First-principles data

r2SCAN-D4/SMD//B3LYP-D4 predicts that the aqueous cleavage of the Si-O bond of SiF3-OSiH3 (a cluster model of SiO2) by water (helped by H3PO4) (3 further explicit waters, etchant at 1 mol/L, associative path) (remark: this method missed its lab check; in ωB97M-V/SMD it lies below a neighboring minimum, so is no barrier from that side) has a Gibbs energy of the second transition state relative to the separated reactants (H transfer, 25 °C) of 7.5 kJ/mol and a Gibbs energy of the third transition state relative to the separated reactants (H transfer, 25 °C) of 15.7 kJ/mol.
r2SCAN-D4/SMD//B3LYP-D4 gives aqueous Ga-P scission with OH⁻ as the etching species (Ga(OH)2(H2O)-PH2 cluster for GaP) (3 additional explicit water molecules, 1 M etchant, hydrolysis) (remark: this method missed its lab check; in ωB97M-V/SMD it lies below a neighboring minimum, so is no barrier from that side; includes the metal's uptake of water; the metal may hold too few waters) a Gibbs energy of the second transition state relative to the separated reactants (H transfer, 25 °C) of 1.6 kJ/mol.
ωB97M-V/SMD//B3LYP-D4 gives B–F hydrolysis of [B(OH)F2-F]⁻ (aq, HF-assisted) (3 more waters included explicitly, 1 mol dm⁻³ etchant, proceeds dissociatively) (remark: this method missed its lab check; no saddle was found, so a constrained structure stands in for it) a Gibbs energy of the second transition state relative to the separated reactants (B-O forms, 25 °C) of 84.1 kJ/mol.
ωB97M-V/SMD//B3LYP-D4 predicts that the oxidative attack of aqueous HO2⁻ on the Ge–Si bond of the GeH(SiH3)F–SiH3 cluster model of SiGe (microsolvated by 3 additional H2O, c(etchant) = 1 mol/L, oxidation in multiple steps) (remark: this method missed its lab check; the vibrations don't confirm a saddle) has a Gibbs energy of the second transition state relative to the separated reactants (Si-O forms and Ge-O breaks, 25 °C) of 18.7 kJ/mol.